Simulation summary

formula & space group & case & method & remark & result \\
\hline
hydroxylated wurtzite ZnO(0001) (5.6 bridging OH/nm²) & - & aniline adsorbed, A = 1.08 nm² per cell & transition-state theory on HSE06-D3(BJ)//r2SCAN+rVV10 & not checked against measurements; includes a rearrangement of the surface; the polar slab has an unscreened field & Arrhenius activation energy for molecular desorption (250 °C) 1.59 eV; log10 of the molecular desorption rate constant in s⁻¹ at 150 °C -0.6; log10 of the molecular desorption rate constant in s⁻¹ at 250 °C 3.0; log10 of the molecular desorption rate constant in s⁻¹ at 350 °C 5.5; log10 of the molecular desorption rate constant in s⁻¹ at 450 °C 7.2 \\
rhombohedral LaAlO3 & R-3c & vacancy of O, charge +2 & r2SCAN & - & 2-atom average of the Al net atomic charge (Bader) at 2.1 Å from the defect center 2.48 e; 4-atom average of the O net atomic charge (Bader) at 2.5 Å from the defect center -1.57 e; 4-atom average of the O net atomic charge (Bader) at 2.6 Å from the defect center -1.56 e; Bader charge of one La atom 2.6 Å from the defect center 2.15 e; 2-atom average of the La net atomic charge (Bader) at 2.8 Å from the defect center 2.15 e; Bader charge of one La atom 2.9 Å from the defect center 2.15 e \\
decomposition step of surface-bound cyclic CCHCHCHCHCH to cyclic CCCHCHCHCH plus adsorbed H on Rh(111) & - & - & rev-vdW-DF2 & not checked against measurements & ΔE of reaction with adsorbates at infinite separation 0.38 eV \\
Si on Mo's site in amorphous MoN & - & mean over sites & r2SCAN & not checked against measurements; a learned potential made the glass & ΔE_sub, reference: bulk Si, bulk Mo 0.49 eV \\
In2O3 (Ia-3) with Nb on 3.12% of the In sites (9.5×10²⁰ cm⁻³) & - & periodic array of neutral dopants, site beside 6 O, at the undoped r2SCAN lattice, site symmetry 2, no spin-orbit coupling & LAK on r2SCAN geometries & the same calculation in HSE06 missed its lab check; another form is close in energy, and other methods may prefer it & Fermi level relative to the valence band maximum 3.490 eV; absorption-edge blueshift 1.603 eV \\
amorphous InGaZnO4 of low density (5.53 g/cm³) & - & Ga atom (bonded to 4 O; 3.33 Å from the defect) at an O vacancy holding one H (charge -1; as H on metal; the missing O was bonded to 1 In and 2 Zn; nearest metals Zn at 1.2 Å, In at 1.9 Å, Zn at 2.1 Å, Ga at 3.1 Å and Zn at 3.7 Å) & HSE06 on r2SCAN geometries & such values missed their lab check; a learned potential made the glass; metals trap two of the electrons, and in HSE06 such forms are almost never as stable as charge +1; includes a lasting rearrangement of the glass; the sign means little, as η is near 1 & ⁷¹Ga QCC (C_Q) -14.0 MHz \\
wurtzite GaN & P63mc & Ga on N's site, charge 0, spin 1, about C3v symmetry & HSE06 & - & combined contribution of all gallium atoms to the net spin magnetisation 1.34 electrons; combined contribution of all nitrogen atoms to the net spin magnetisation 0.65 electrons \\
alpha-quartz silica & - & F(O)–V(O) pair, charge +1, atom: F with 2 Si at 1.73 to 1.83 Å, part of the defect & HSE06 ΔSCF on r2SCAN geometries & such values missed their lab check, which had only other elements & F 1s core-level binding energy shift relative to substitutional F on the O site in charge state +1 -0.68 eV \\
hydroxylated m-ZrO₂(-111) with 4.5 bridging OH/nm² & - & reaction O-H* + MoO2Cl2 → O-MoO2Cl* + HCl at a full inhibitor layer of trimethoxy(propyl)silane (bound by Si(nPr)(OMe)3 + H* → SiC5H13O2* + CH4O; 2.3 per nm²), 1.33 nm² supercell, gas pressure 10 Pa & transition-state theory on HSE06-D3(BJ)//r2SCAN+rVV10 & not checked against measurements; no saddle was found; other bonds change too; the products lie above the transition state; with estimated vibrations & log10 of the net rate per site in s⁻¹ at 250 °C, ignoring competing reactions -4.9; log10 of the net rate per site in s⁻¹ at 400 °C, ignoring competing reactions -3.8; log10 of the net rate per site in s⁻¹ at 550 °C, ignoring competing reactions -3.1 \\
clean Ge(001) 2×1 & - & reaction GeH4(g) → GeH3* + H* (dissociative adsorption; GeH3 goes to the Ge atom and H to the Ga atom) at the two atoms of one dimer (bare Ge and bare Ga), A = 2.56 nm² per surface cell & transition-state theory on rev-vdW-DF2//r2SCAN+rVV10 & r2SCAN+rVV10 missed its lab check on barriers; a lower path may exist & log10 r (r in s⁻¹ per free site), from the gas phase at 1 Torr and 300 °C -1.9; log10 r (r in s⁻¹ per free site), from the gas phase at 1 Torr and 400 °C -1.1; log10 r (r in s⁻¹ per free site), from the gas phase at 1 Torr and 500 °C -0.5; log10 k_ads→TS (k in s⁻¹) at 300 °C 4.7; log10 k_ads→TS (k in s⁻¹) at 400 °C 5.8; log10 k_ads→TS (k in s⁻¹) at 500 °C 6.6 \\
gas-phase reaction Hf(OMe)4(SMe2) → Hf(OMe)4 + Me2S & - & - & a collision-limit estimate on PBE0-D3(BJ) & not checked against measurements; at the collision or kT/h limit & upper bound on log10(k∞/s⁻¹) at 200 °C 13.0 \\
H/Si(110) at 1 ML coverage (one H atop each surface Si) & - & band of the Si-H stretch of SiH bonded to three Si (3 modes per cell) at the reacting site before the step Si-H* + SiMe3(NMe2) → Si-SiMe3* + HNMe2, in-plane cell area of 1.3 nm² & r2SCAN+rVV10 & - & harmonic vibrational frequency (intensity-weighted average) 2143 cm^-1; band position with Morse anharmonic correction 2063 cm^-1; harmonic wavenumber with deuterium substituted for hydrogen 1541 cm^-1 \\
EtCpH adsorbed on Co/Si-terminated CoSi2(110) & - & EtCpH: 1-ethylcyclopentadiene & rev-vdW-DF2 & this method missed its lab check & binding energy to the surface (negative if bound) -1.60 eV; reaction energy of formation from gaseous CH₄ and gaseous H₂ 5.50 eV \\
gas-phase dissociative ionization e⁻ + ZnEt(CF3) → ZnEt⁺ + CF3 + 2 e⁻ & - & - & r2SCAN-D4//ωB97X-D3(BJ) & not checked against measurements & minimum energy thermochemically required for the reaction at 0 K 10.02 eV \\
Ta(NtBu)(NEt2)3 adsorbed on bare Co(0001) & - & undissociated, 0.68 molecules/nm² & r2SCAN+rVV10 & partly dissociated, with a bond stretched by over 18% & deformation energy of the substrate 0.76 eV; E_def(adsorbate) 4.11 eV; interaction energy between the distorted adsorbate and distorted surface -6.88 eV; nonlocal vdW term of the adsorption energy -1.76 eV \\
one Ti atom on free-standing monolayer 1H-WSe2 with two neighbouring Se vacancies in the upper face & - & - & RPBE on r2SCAN+rVV10 geometries & the same calculation in r2SCAN+rVV10 missed its lab check & adsorption energy at the most stable site, relative to the isolated atom (positive = bound) 4.74 eV; energy of the most strongly bound site measured from the adatom state on the pristine sheet -3.56 eV \\
PtAl & P213 & free-standing 0.61 nm diameter [110] nanowire, 14 atoms per repeat, as Al7Pt7, 300 K, current along the wire & RPBE on rescaled r2SCAN geometries & not checked against measurements; partly reconstructed from the ideal cut & ballistic conductance for a Fermi level shift of -0.2 eV 2.63 G₀; ballistic conductance for a Fermi level shift of -0.1 eV 2.18 G₀; ballistic conductance for a Fermi level shift of +0.1 eV 1.45 G₀; ballistic conductance for a Fermi level shift of +0.2 eV 3.31 G₀ \\
the gas-phase dissociation Sn(CF3) → Sn + CF3 & - & - & ωB97M-V//ωB97X-D3(BJ) & not checked against measurements; an atom's spin-orbit lowering may be too small & BDE(0 K) 2.37 eV \\
polar orthorhombic ZrO₂ (space group Pca2_1) with 3.12% of the cations replaced by La and 3.12% by Ta & - & unstressed, one Zr₃₀LaTaO₆₄ SQS, uniform polarization inversion, SA-type oxygen displacement across the cation planes, Pbcm structure on the path & r2SCAN+rVV10 & not checked against measurements & polarization reversal barrier 126.6 meV per formula unit; energy of the switched state referenced to the as-built state, dopants staying on the same sites 0.0 meV per formula unit; switched charge density along c divided by two (Ps) 66.9 μC/cm² \\
reaction Ti(CH2)* → Ti* + CH2* on Si-terminated C49-TiSi2(021) (axes a < c < b) & - & - & RPBE//rev-vdW-DF2 & this method puts whole depositions too far uphill & ΔE of reaction with adsorbates at infinite separation -0.14 eV \\
amorphous Si3N4 with 4.3 NH2 and 4.3 NH per nm² & - & reaction [C4H10N]H* + Hf(NMe2)4 → [C4H10N]Hf(NMe2)3* + HNMe2 (Hf(NMe2)4 = tetrakis(dimethylamido)hafnium) at a full inhibitor layer of butylamine (bound by BuNH2 → C4H11N*; 1.7 per nm²), 1.16 nm² cell, gas at 10 Pa & transition-state theory on r2SCAN+rVV10 & not checked against measurements; an unconfirmed saddle; its edge-sharing tetrahedra may be unusually reactive; one patch of a glass that a learned potential made; other bonds change too; the slab has a lower form; with estimated vibrations & log10 of the net rate per site in s⁻¹ at 150 °C, ignoring competing reactions -2.8; log10 of the net rate per site in s⁻¹ at 250 °C, ignoring competing reactions -3.6; log10 of the net rate per site in s⁻¹ at 350 °C, ignoring competing reactions -4.2 \\
Si-H cleavage reaction between the HF₂⁻ anion and SiGe in aqueous media (cluster model: Si(GeH₃)₂(OH)-H) & - & 3 additional explicit H₂O, etchant at 1 mol L⁻¹, associative reaction path & r2SCAN-D4/SMD//B3LYP-D4 & this method missed its lab check; the change with temperature is unreliable & log10 of the per-bond transition state theory rate in s⁻¹ at 80 °C in 1 M etchant 4.3 \\
the aqueous oxidation of the Ge-Si bond of GeH(OH)2-SiH3 (a cluster model of SiGe) by HO2⁻ & - & 3 further explicit waters, etchant at 1 mol/L, multistep oxidation & LC-ωPBE-D3(BJ)/SMD//B3LYP-D4 & this method missed its lab check & Gibbs free energy of association of the separated reactants into the reactant complex at 25 °C 14.6 kJ mol⁻¹; free energy of the Si–O bond-forming transition state TS1 relative to the isolated reactants at 25 °C 27.0 kJ mol⁻¹; free energy ΔG_int at 25 °C of the reaction intermediate prior to bond scission relative to the free reactants 14.4 kJ mol⁻¹; Gibbs energy of the second transition state relative to the separated reactants (Ge-O forms, Ge-Si breaks and O-O breaks, 25 °C) 65.6 kJ/mol; relative Gibbs energy of the post-reaction complex (25 °C, separated reactants as zero) -455.9 kJ mol⁻¹ \\
T-phase (P4mm) PbTiO₃ (001) layer between two grounded Pt (001) contacts & - & 17 cation planes thick, ending in PbO, fcc Pt strained to fit the film, single domain, with Ba in place of all the outermost cations at its top interface, polarized toward the top interface & PBEsol on r2SCAN+rVV10 geometries & the same calculation in HSE06 missed its lab check; carriers spilled into the film in r2SCAN+rVV10, so barriers and fields reflect a pinned band edge, not the interface & electron barrier Φe at the interface with negative bound polarization charge 0.98 eV; electron barrier height for polarization directed toward the interface -0.14 eV; Φp (P pointing away from the interface) 0.67 eV; Φp (P pointing toward the interface) 1.78 eV \\